Within HISS, the (11-20) surface of MgSc2Pd4Sn in R-3m (11.4 Å film) is found to have a density of states within about 0.2 eV of the Fermi level of 0.346 states/eV per atom.
Within WC, Cs2RbScF6 in Fm-3m (remark: doubtful: it includes the strain energy of another functional's geometry) is found to have an energy of mixing from Cs3ScF6 and Rb3ScF6 in the Fm-3m structure of -31.98 meV/atom.
Hg4ZnSe4Te in Imm2 was studied in PET-OMAD-S (machine-learned potential), where its energy of formation equals -0.25 eV per atom.
A (010)-oriented surface of CaIr2B2 in Fddd (t_film = 4.6 Å) was studied in HSE06, where its theoretical band gap equals 0.00 eV.
Within TASK, MgCrP2O7 in C2 is found to have a theoretical gap between filled and empty levels of 1.397 eV.
Hf_{Ti} (site 2 of 3) in Ti3VO6 in Pm (sublattice concentration 1/9) was studied in PBEsol, where its density of states within about 0.4 eV of the Fermi level equals 0.472 states/eV per atom, its spin polarisation near the Fermi level equals -3.78 %, its net spin moment of the cell equals 2.68 μB and its largest spin moment on one atom equals 1.458 μB.
Within TASK, a (100)-oriented surface of ScAu3 in Pmmn (t_film = 9.6 Å) is found to have a theoretical band gap of 0.00 eV.
The (110) surface of Ti3Ru in Fm-3m (8.8 Å film) was studied in BEEF-vdW (remark: doubtful), where its surface energy equals 1.97 J/m².